Calculated properties

According to AM05, CuSbTe2 (Cmmm) has a density of states within about 0.2 eV of the Fermi level of 0.487 states/eV per atom.